Calculated properties

Task: estimate the r2SCAN result for rhombohedral Bi$_{5}$Sb$_{3}$ (space group R3m, No. 160).
Answer: volume 35.0 Å³ per atom